DFT-PBEsol gives SrZrP2O8 (P-3) a θD from the mean sound velocity of 459.7 K.